Calculated properties

- W(NtBu)2(NMe2)2 adsorbed on hydroxylated β-Ga2O3(010), with 5.8 terminal OH and 5.8 bridging OH per nm², coverage 0.49 per nm², intact: r2SCAN+rVV10 (remark: at best metastable, as a reacted form is lower in r2SCAN+rVV10) E_def,surf 1.21 eV, molecular deformation energy on adsorption 1.53 eV, ΔE_int of the deformed adsorbate and slab -4.31 eV, E_ads,nl (nonlocal dispersion part of the adsorption energy) -1.08 eV
- WCl5 adsorbed on fluorinated rutile TiO2(110), with 5.2 terminal F and 5.2 bridging F per nm², coverage 0.87 per nm², intact: r2SCAN+rVV10 (remark: a self-trapped state could be lower; the gap nearly closes, so it's sensitive to the cell and method; the surface is metastable, as it has a lower form) E_def,surf 1.42 eV, molecular deformation energy on adsorption 0.60 eV, ΔE_int of the deformed adsorbate and slab -3.26 eV, E_ads,nl (nonlocal dispersion part of the adsorption energy) -0.50 eV, ΔZPVE upon adsorption 0.03 eV, highest harmonic vibrational frequency of the adsorbate 421 cm⁻¹
- SiH2(NHtBu)2 adsorbed on a free monolayer of WSe2, undissociated, 0.66 molecules/nm²: r2SCAN+rVV10 E_def,surf 0.00 eV, molecular deformation energy on adsorption 0.02 eV, ΔE_int of the deformed adsorbate and slab -0.66 eV, E_ads,nl (nonlocal dispersion part of the adsorption energy) -0.53 eV
- CHF3 adsorbed on bare θ-TaN(0001), ending in Ta, undissociated, 1.12 molecules/nm²: r2SCAN+rVV10 (remark: the surface is metastable, as it has a lower form) E_def,surf 0.03 eV, molecular deformation energy on adsorption 0.05 eV, ΔE_int of the deformed adsorbate and slab -0.33 eV, E_ads,nl (nonlocal dispersion part of the adsorption energy) -0.19 eV, ΔZPVE upon adsorption 0.01 eV, highest harmonic vibrational frequency of the adsorbate 3077 cm⁻¹
- MoF6 on unpassivated, bare Ni(111), undissociated, 1.20 molecules/nm²: r2SCAN+rVV10 E_def,surf 0.09 eV, molecular deformation energy on adsorption 1.09 eV, ΔE_int of the deformed adsorbate and slab -3.12 eV, E_ads,nl (nonlocal dispersion part of the adsorption energy) -0.37 eV
- bare m-HfO2(-111) with adsorbed GaCl3, undissociated, 0.76 molecules/nm²: r2SCAN+rVV10 E_def,surf 0.79 eV, molecular deformation energy on adsorption 0.83 eV, ΔE_int of the deformed adsorbate and slab -4.68 eV, E_ads,nl (nonlocal dispersion part of the adsorption energy) -0.43 eV, ΔZPVE upon adsorption 0.03 eV, highest harmonic vibrational frequency of the adsorbate 425 cm⁻¹
- HCOOH adsorption on OH- and H-covered Ge(100)-2×1, one OH and one H per dimer, all OH on the same side of the row, undissociated, 0.78 molecules/nm²: r2SCAN+rVV10 E_def,surf 0.12 eV, molecular deformation energy on adsorption 0.11 eV, ΔE_int of the deformed adsorbate and slab -1.10 eV, E_ads,nl (nonlocal dispersion part of the adsorption energy) -0.16 eV, ΔZPVE upon adsorption 0.03 eV, highest harmonic vibrational frequency of the adsorbate 3015 cm⁻¹
- GaEt3 adsorbed on bare MgO(100), undissociated, 0.71 molecules/nm²: r2SCAN+rVV10 E_def,surf 0.23 eV, molecular deformation energy on adsorption 0.54 eV, ΔE_int of the deformed adsorbate and slab -2.24 eV, E_ads,nl (nonlocal dispersion part of the adsorption energy) -0.52 eV
- clean AlN(10-10) with adsorbed CHF3, undissociated, 1.08 molecules/nm²: r2SCAN+rVV10 E_def,surf 0.08 eV, molecular deformation energy on adsorption 0.09 eV, ΔE_int of the deformed adsorbate and slab -0.98 eV, E_ads,nl (nonlocal dispersion part of the adsorption energy) -0.21 eV, ΔZPVE upon adsorption 0.02 eV, highest harmonic vibrational frequency of the adsorbate 3099 cm⁻¹
- aniline adsorbed on α-quartz SiO2(0001) with 9.7 F per nm², undissociated, 0.70 molecules/nm²: r2SCAN+rVV10 E_def,surf 1.07 eV, molecular deformation energy on adsorption 0.06 eV, ΔE_int of the deformed adsorbate and slab -1.73 eV, E_ads,nl (nonlocal dispersion part of the adsorption energy) -0.28 eV
- acetic acid adsorbed on Cu(100), with half a layer of Cl in fourfold hollows (c(2×2)), undissociated, 0.99 molecules/nm²: r2SCAN+rVV10 E_def,surf 0.00 eV, molecular deformation energy on adsorption 0.00 eV, ΔE_int of the deformed adsorbate and slab -0.31 eV, E_ads,nl (nonlocal dispersion part of the adsorption energy) -0.20 eV
- tBuOH adsorbed on bare monoclinic ZrO2(-111), coverage 0.75 per nm², intact: r2SCAN+rVV10 (remark: at best metastable, as a reacted form is lower in r2SCAN+rVV10) E_def,surf 0.45 eV, molecular deformation energy on adsorption 0.16 eV, ΔE_int of the deformed adsorbate and slab -2.20 eV, E_ads,nl (nonlocal dispersion part of the adsorption energy) -0.40 eV
- InMe3 adsorbed on Si(111), with one F on each top Si atom, coverage 0.87 per nm², intact: r2SCAN+rVV10 (remark: an idealized termination) E_def,surf 0.01 eV, molecular deformation energy on adsorption 0.00 eV, ΔE_int of the deformed adsorbate and slab -0.37 eV, E_ads,nl (nonlocal dispersion part of the adsorption energy) -0.24 eV
- clean InAs(110) with adsorbed BCl3, undissociated, 0.64 molecules/nm²: r2SCAN+rVV10 E_def,surf 0.39 eV, molecular deformation energy on adsorption 1.68 eV, ΔE_int of the deformed adsorbate and slab -3.17 eV, E_ads,nl (nonlocal dispersion part of the adsorption energy) -0.34 eV, ΔZPVE upon adsorption 0.00 eV, highest harmonic vibrational frequency of the adsorbate 730 cm⁻¹
- Pt(MeCp)Me3 adsorbed on bare β-Si3N4(0001), undissociated, 0.67 molecules/nm²: r2SCAN+rVV10 (remark: partly dissociated, with a bond stretched by over 18%; the surface is metastable, as it has a lower form; at best metastable, as a reacted form is lower in r2SCAN+rVV10) E_def,surf 0.85 eV, molecular deformation energy on adsorption 2.69 eV, ΔE_int of the deformed adsorbate and slab -5.95 eV, E_ads,nl (nonlocal dispersion part of the adsorption energy) -0.70 eV
- clean GaN(10-10) with adsorbed H2, undissociated, 1.01 molecules/nm²: r2SCAN+rVV10 (remark: at best metastable, as a reacted form is lower in r2SCAN+rVV10) E_def,surf 0.01 eV, molecular deformation energy on adsorption 0.01 eV, ΔE_int of the deformed adsorbate and slab -0.20 eV, E_ads,nl (nonlocal dispersion part of the adsorption energy) -0.05 eV, ΔZPVE upon adsorption 0.10 eV, highest harmonic vibrational frequency of the adsorbate 4131 cm⁻¹